Calculated properties

- RbPd2F5 in Imma: r2SCAN meta-GGA average frequency weighted by the Rb partial VDOS 69 cm⁻¹, average frequency weighted by the Pd partial VDOS 175 cm⁻¹, average frequency weighted by the F partial VDOS 283 cm⁻¹
- cesium platinum iodide Cs2PtI6 in Fm-3m: r²SCAN+rVV10 average frequency weighted by the Cs partial VDOS 52 cm⁻¹, average frequency weighted by the Pt partial VDOS 131 cm⁻¹, average frequency weighted by the I partial VDOS 80 cm⁻¹
- lanthanum selenide La2Se3 in P2_1/m: r²SCAN+rVV10 average frequency weighted by the La partial VDOS 108 cm⁻¹, average frequency weighted by the Se partial VDOS 128 cm⁻¹
- CdGeAsP in I2_12_12_1: r2SCAN meta-GGA average frequency weighted by the Cd partial VDOS 100 cm⁻¹, average frequency weighted by the Ge partial VDOS 188 cm⁻¹, average frequency weighted by the As partial VDOS 178 cm⁻¹, average frequency weighted by the P partial VDOS 287 cm⁻¹
- barium gadolinium platinum oxide BaGd2PtO5 in P4/mbm: r2SCAN meta-GGA average frequency weighted by the Ba partial VDOS 96 cm⁻¹, average frequency weighted by the Gd partial VDOS 136 cm⁻¹, average frequency weighted by the Pt partial VDOS 158 cm⁻¹, average frequency weighted by the O partial VDOS 380 cm⁻¹
- nickel palladium oxide Ni3PdO6 in R3: r²SCAN+U average frequency weighted by the Ni partial VDOS 270 cm⁻¹, average frequency weighted by the Pd partial VDOS 271 cm⁻¹, average frequency weighted by the O partial VDOS 477 cm⁻¹
- AuSe2O5 in C2/c: r²SCAN+rVV10 average frequency weighted by the Au partial VDOS 102 cm⁻¹, average frequency weighted by the Se partial VDOS 248 cm⁻¹, average frequency weighted by the O partial VDOS 415 cm⁻¹
- Ba2AuN2 in C2/c: r2SCAN meta-GGA average frequency weighted by the Ba partial VDOS 87 cm⁻¹, average frequency weighted by the Au partial VDOS 45 cm⁻¹, average frequency weighted by the N partial VDOS 449 cm⁻¹
- TiI4O12 in P-1: r²SCAN+rVV10 average frequency weighted by the Ti partial VDOS 296 cm⁻¹, average frequency weighted by the I partial VDOS 192 cm⁻¹, average frequency weighted by the O partial VDOS 412 cm⁻¹
- (VO)2F4·3H2O in C2/c: r²SCAN+U+rVV10 average frequency weighted by the V partial VDOS 347 cm⁻¹, average frequency weighted by the O partial VDOS 433 cm⁻¹, average frequency weighted by the H partial VDOS 1668 cm⁻¹, average frequency weighted by the F partial VDOS 313 cm⁻¹
- SrSbO2F in P2_1/m: r2SCAN meta-GGA average frequency weighted by the Sr partial VDOS 140 cm⁻¹, average frequency weighted by the Sb partial VDOS 163 cm⁻¹, average frequency weighted by the O partial VDOS 404 cm⁻¹, average frequency weighted by the F partial VDOS 222 cm⁻¹
- H3O4N in Pna2_1: r²SCAN+rVV10 average frequency weighted by the N partial VDOS 940 cm⁻¹, average frequency weighted by the H partial VDOS 1628 cm⁻¹, average frequency weighted by the O partial VDOS 480 cm⁻¹
- Mg2SnGeN4 in Pmn21: r2SCAN meta-GGA average frequency weighted by the Mg partial VDOS 339 cm⁻¹, average frequency weighted by the Sn partial VDOS 188 cm⁻¹, average frequency weighted by the Ge partial VDOS 273 cm⁻¹, average frequency weighted by the N partial VDOS 553 cm⁻¹
- LiAsF6·3H2O in P63mc: r²SCAN+rVV10 average frequency weighted by the Li partial VDOS 372 cm⁻¹, average frequency weighted by the H partial VDOS 1664 cm⁻¹, average frequency weighted by the As partial VDOS 345 cm⁻¹, average frequency weighted by the O partial VDOS 393 cm⁻¹, average frequency weighted by the F partial VDOS 345 cm⁻¹
- NaEuAsS4 in Ama2: r2SCAN meta-GGA average frequency weighted by the Na partial VDOS 141 cm⁻¹, average frequency weighted by the Eu partial VDOS 77 cm⁻¹, average frequency weighted by the As partial VDOS 221 cm⁻¹, average frequency weighted by the S partial VDOS 215 cm⁻¹
- MnNa2Ge2Se6 in I4/mcm: r²SCAN+rVV10 average frequency weighted by the Na partial VDOS 115 cm⁻¹, average frequency weighted by the Mn partial VDOS 156 cm⁻¹, average frequency weighted by the Ge partial VDOS 202 cm⁻¹, average frequency weighted by the Se partial VDOS 135 cm⁻¹